According to r2SCAN+rVV10, LaY2TaO7 (space group Cmcm) has a calculated band gap of 4.23 eV.

At the r2SCAN+rVV10 level, HgInGa3As4S (space group R3m) shows a net magnetization of 0.00 μB/atom.

At the Boltzmann equation in the hybrid HSE06 level, V<sub>4</sub>ZnCu<sub>3</sub>O<sub>14</sub> (space group P1, no. 1) (remark: without scattering by spins) shows a highest-to-lowest directional ratio of lattice thermal conductivity κ<sub>l</sub> at 300 K obtained by solving the BTE with HSE06 of 2.37, a lowest directional lattice thermal conductivity at 300 K from the Boltzmann transport equation with HSE06 of 0.97 W/m·K and a Tr(κ<sub>ph</sub>)/3 at 300 K at the HSE06 level of 1.79 W/m·K.

At the DFT-r2SCAN level, a (10-13)-oriented TiLuB<sub>4</sub> surface (space group P6/mmm, no. 191) shows an electron work function of 3.34 eV.